Computed values

optB88-vdW//rev-vdW-DF2 predicts that H adatom on Ru(0001) already carrying 1.3 C6H6 species/nm² (cell cross-section 1.59 nm^2) (remark: the same calculation in rev-vdW-DF2 missed its lab check on clean surfaces) has a formation energy referenced to gas-phase H2 of -0.53 eV.